DFT results

Crystal & Space group & Method & Lowest Γ-point phonon frequency excluding acoustic modes (imaginary reported as negative) [1/cm] \\
\hline
NiCuAs$_{2}$ & P$\bar{3}$m1 & GAM & 84.86 \\